Simulation summary

When Ge₄Si (#141) is calculated with B3LYP, the theoretical widest gap near the Fermi level is 1.570 eV and the theoretical gap between filled and empty levels is 1.570 eV. Experimentally, Ge0.8Si0.2 (alloy, Fd-3m) has a band gap of 0.86 eV (single crystal).
When a neutral vacancy on the Na sublattice in Sn₂Zn₂NaK₃ (#6) (32 atoms per supercell, pure elements as reference) is calculated with MACE-MPA-0+D3(BJ) (machine-learned potential), the formation energy is 0.82 eV.
When In₅As₄Sb (#82) is calculated with MACE-MPA-0 (machine-learned potential), the shear modulus (Hill average) is 18.60 GPa, the Young's modulus (Hill average) is 49.38 GPa, the elastic constant C11 is 67.73 GPa, the elastic constant C12 is 34.51 GPa, the elastic constant C13 is 40.82 GPa and the elastic constant C33 is 61.40 GPa.
We ran HSE on ZnPt₂Si₂ (#12) and found that its density of states within about 0.2 eV of the Fermi level is 0.217 states/eV per atom.
When a neutral vacancy on the Si sublattice (site 2 of 3) in Ge₃Si₃C₂ (#25) (supercell of 32 atoms) is calculated with r²SCAN, the mean outward shift of the defect site's first shell of neighbours is -0.344 Å and the largest shift of a host atom is 0.460 Å.
We ran r²SCAN on Mn₃NbTaTi (#139) and found that its net magnetic moment is 0.07 μB per atom.
We ran PET-OMAD-S (machine-learned potential) on a (001)-oriented Pt₂La₅ surface (#15) (film thickness 10.8 Å) and found that its surface energy is 0.81 J/m².
When a (110)-oriented cubic GaFeMn₂ surface (film thickness 8.0 Å) is calculated with GGA-PBEsol (remark: doubtful: the cells may be in different spin or electronic states, so their differences needn't come from the stated change), the net magnetic moment is 0.55 μB per atom.
We ran HSE on RbKCu2H4 (F-43m) and found that its Poisson's ratio (Hill average) is 0.258, its longitudinal speed of sound in a polycrystal is 4.255 km/s, its transverse speed of sound in a polycrystal is 2.430 km/s and its elastic Debye temperature is 328.3 K.
We ran PBEsol+D3(BJ) on Zn replacing Li in Cu₂LiKBr₄ (#23) (1 out of 4) (remark: doubtful: it includes the strain energy of another functional's geometry) and found that its substitution energy is 3.68 eV.
When a neutral vacancy on the O sublattice in HgO (#15) (supercell of 36 atoms) is calculated with r²SCAN+D3(BJ), the mean outward shift of the defect site's first shell of neighbours is -0.294 Å and the largest shift of a host atom is 0.367 Å.
When GaZr₄C (#124) is calculated with r²SCAN, the formation energy is -0.40 eV per atom.
We ran GGA-PBEsol on RhFeSrAs₂ (#119) and found that its density of states within about 0.4 eV of the Fermi level is 0.549 states/eV per atom.
When a (110)-oriented Ni₅ZrSc₄ surface (#123) (film thickness 8.8 Å) is calculated with optPBE-vdW, the work function is 3.65 eV.
When a (110)-oriented ZnHf₅ surface (#123) (film thickness 6.7 Å) is calculated with DFT-LDA (remark: doubtful), the work function is 3.68 eV.
When Ag replacing Mg in CuYMg (#12) (1 out of 12) is calculated with PET-OMAD-S (machine-learned potential), the substitution energy is -0.26 eV.
When a (112̄0)-oriented TlPbRbBr₆ surface (#149) (film thickness 7.5 Å) is calculated with PBEsol+D3(BJ) (remark: doubtful: it includes the strain energy of another functional's geometry), the surface energy is 0.20 J/m².
When a (112̄0)-oriented Ga₂In₂BAs₅ surface (#160) (film thickness 6.0 Å) is calculated with DFT-LDA, the electron affinity is 4.54 eV.
When HgBa₂AsSb (#11) is calculated with PET-OMat-S (machine-learned potential), the bulk modulus is 25 GPa.
We ran HSE on a slab cut parallel to the (100) plane of CrTa₄ (parent-cubic {210} orientation, thickness of about 7 Å, with replacement of the outermost tantalum by vanadium) (remark: doubtful) and found that its largest spin moment on one atom is 2.866 μB.
When the (11-20) surface of delafossite ScAgO2 (R-3m) (6.4 Å film) is calculated with GGA-PBEsol, the electron affinity is 2.65 eV.
We ran optB88-vdW on SnCu₂Pd₂ (#12) and found that its theoretical band gap is 0.00 eV.
We ran r²SCAN on a (100)-oriented SnAg₂S₂Te surface (#36) (film thickness 6.1 Å) and found that its theoretical smallest direct gap is 1.605 eV.
We ran r²SCAN on a (010)-oriented TaFeSr₂O₆ surface (#14) (film thickness 5.6 Å) (remark: not the ground state) and found that its largest spin moment on one atom is 3.779 μB.
We ran PET-OMAD-S (machine-learned potential) on ReNb₈N₉ (#8) (near configuration) and found that its interaction energy of the pair (negative for attraction) is 0.176 eV.
When the (010) surface of FePt3Cu2 (Cmmm) (11.7 Å film) is calculated with GGA-PBEsol, the mean distance to the nearest neighbour is 2.594 Å, the distance between the film's outermost nuclei is 9.673 Å and the shortest distance between two atoms is 2.575 Å.
When Au₃AgHf (#38) is calculated with HSE, the density of states within about 0.4 eV of the Fermi level is 0.346 states/eV per atom and the energy of mixing from HfAu4 and HfAg4 in the I4/mmm structure is -24.64 meV/atom.
When a neutral vacancy on the Sc sublattice (site 2 of 2) in AlSc₄YN₆ (#12) (supercell of 36 atoms) is calculated with r²SCAN (remark: doubtful: the moment doesn't fit the electron count, so bands are partly filled on this k-mesh), the net spin moment of the cell is 1.439 μB and the largest spin moment on one atom is 0.301 μB.
When Cu₂Au₄Ba₃ (#12) is calculated with SOGGA, the theoretical band gap is 0.00 eV.
We ran PBEsol+DMFT on In replacing Sn in Sn₂Pd₄CaSr (#187) (1 out of 8) and found that its largest lasting moment of a d shell in the paramagnet is 0.005 μB and its largest instantaneous moment of a d shell is 0.568 μB.
We ran HSE12 on a (101)-oriented GaKPo₂ surface (#140) (film thickness 8.2 Å) and found that its theoretical smallest direct gap is 2.134 eV.
When Al₃AuRh₂Zr₃ (#189) is calculated with PBEsol+DMFT, the largest lasting moment of a d shell in the paramagnet is 0.035 μB and the largest instantaneous moment of a d shell is 1.221 μB.